At the r2SCAN+rVV10 with HSE06 band edges level, R-3m NaInSe2(10-14) on R-3m NaInS2(10-14) shows an Ev(film) - Ev(substrate) of 0.424 eV and an Ec(film) - Ec(substrate) of -0.599 eV.
According to r2SCAN+rVV10, the Bi(01-12)/ML MoTe2 contact has an energy per unit area to separate the interface into unrelaxed slabs of 0.356 J/m², an interfacial separation d_int of 3.72 Å, a contact work function of 4.15 eV and a change in E_vac after adding the 2D layer of 0.0379 eV.